Computed values

RPBE run on cubic RbBH4 in F-43m finished: calculated least direct gap = 6.01 eV
r2SCAN+D3 run on Tl4CdI6 in P4/mnc finished: calculated least direct gap = 2.40 eV [measured: band gap = 2.8 eV (direct)]
PBE0 run on post-perovskite calcium iridate finished: calculated least direct gap = 2.29 eV
DD-r2SCANH with spin-orbit coupling run on chalcopyrite CdGeP2 in I-42d, on the r2SCAN structure finished: calculated least direct gap = 1.70 eV [measured: band gap = 1.72 eV (chalcopyrite, 298 K, direct)]